DFT results

YPt2Pd (space group P4/mmm) by DFT-PBEsol → calculated band gap 0.00 eV
MgCd2InPd6Si2 (space group #160) by mBEEF → calculated band gap 0.00 eV
HgSnSe (space group Cmme), +1% biaxial strain in the (001) plane by HISS+SOC → calculated band gap 0.00 eV
Sc2AlGaN4 (space group #12), biaxially strained by +1.2% in the (001) plane by DFT-HSE06 → calculated band gap 2.30 eV
BaSO4 (space group I41/amd) by DFT-HSE06 → calculated band gap 7.27 eV
CrMn2Pt (space group #123) by TM (remark: doubtful) → calculated band gap 0.00 eV
TiAuIn2 (space group #123), under uniaxial strain of -3.6% in the [001] direction by optB88-vdW → calculated band gap 0.00 eV
ZnHgSnGeP4 (space group I-4) by DFT-PBEsol → calculated band gap 0.50 eV
AgCuF6 (space group #149), [11-20]–[1-100] shear strain: +3.6% by PBEsol+SOC (remark: doubtful: a missing or small moment may come from starting with too little spin, or none) → calculated band gap 0.00 eV
AgGaPH (space group #156) by SOGGA11-X → calculated band gap 2.85 eV
Ga4CO4 (space group I-4), +1.5% uniaxial strain along [110] by DFT-HSE06 → calculated band gap 3.46 eV
gallium oxychloride (GaOCl) (space group #11) by DD-PBE0 → calculated band gap 5.28 eV
Hg4SnSe5 (space group #139) by DFT-HSE06 → calculated band gap 0.00 eV
Ra2ZnSeO6 (space group #225), lattice fixed to that of Ra2ZnTeO6 by DFT-HSE06 (remark: doubtful) → calculated band gap 0.71 eV
CuSbTe (space group #15) by B3PW91 (remark: doubtful) → calculated band gap 0.64 eV
ZrW2S5Se (space group #8) by DFT-r2SCAN → calculated band gap 0.00 eV
Ca3Ta2O8 (space group R-3m) by DFT-HSE06 → calculated band gap 5.72 eV
CaCo2O6 (space group #162) by TM → calculated band gap 0.00 eV
TaNb2N3 (space group Amm2) by DFT-HSE06 → calculated band gap 0.00 eV
Pd3Cu2In (space group P-6m2) by DFT-HSE06 → calculated band gap 0.00 eV
Ba2NiZn (space group R3m) by DFT-r2SCAN → calculated band gap 0.00 eV
NaInSeTe (space group #160) by SG4 → calculated band gap 0.45 eV
Sr4CaTe5 (space group #139) by DFT-HSE06 → calculated band gap 2.45 eV
SnBr2 (space group C2/m), at 6 GPa by r2SCAN+rVV10 → calculated band gap 1.31 eV [observed: SnBr2 (Pnma) at ambient pressure: band gap 3.4 eV]